1. trigonal Nb3TiC2P2(11-20) (P3m1, No. 156), 4.9 Å thick film: HSE06 calculated band gap 0.00 eV
2. tetragonal ZnScY2(110) (P4mm, No. 99), 12.1 Å thick film: r²SCAN+SOC work function 3.09 eV
3. monoclinic AgTiZr (Cm, No. 8): PBEsol+DMFT largest lasting moment of a d shell in the paramagnet 0.124 μB, largest instantaneous moment of a d shell 1.663 μB, mass enhancement of the quasiparticles 1.112
4. Sn2Si5C2Ge5 (P1), neutral Ge-on-Sn antisite (next to 4 Ge), 28-atom cell: SOGGA density of states within about 0.4 eV of the Fermi level 0.117 states/eV per atom